palladium(001)/lead tungstate (101); r2SCAN+rVV10; interface spacing: 2.07 angstrom